Simulation summary

Within SevenNet-0 (machine-learned potential), Ti$_5$C$_2$N$_3$ [Immm, #71] is found to have a bulk modulus of 283 GPa.

K$_4$BeAsP [R3m, #160] was studied in PET-OMat-S (machine-learned potential), where its bulk modulus equals 16 GPa.

Within rVV10, C$_{10}$H$_{10}$F$_2$CdN$_6$O$_2$ [P$\bar{1}$, #2] is found to have a bulk modulus of 22 GPa.

Within HSE06+D3(BJ), C8H6S2 [P21/c] is found to have a bulk modulus of 10 GPa.